r2SCAN gives a neutral H vacancy in SrHOI (space group C2/m) (32-atom cell) a net spin moment of the cell of 1 μB and a largest spin moment on one atom of 0.565 μB.
PBEsol gives the point defect Cr_Si in high-pressure clinoenstatite (MgSiO₃) (1 in 8) a net spin moment of the cell of 2 μB.
LDA gives a neutral Cs vacancy in CsK2Br3 (space group P-3m1) (24-atom cell) (remark: doubtful: the moment doesn't fit the electron count, so bands are partly filled on this k-mesh) a net spin moment of the cell of 0.827 μB and a largest spin moment on one atom of 0.066 μB.
r2SCAN gives the point defect Pt_B in zinc-blende BP (1 in 27) (remark: doubtful) a net spin moment of the cell of 0.185 μB and a largest spin moment on one atom of 0.028 μB.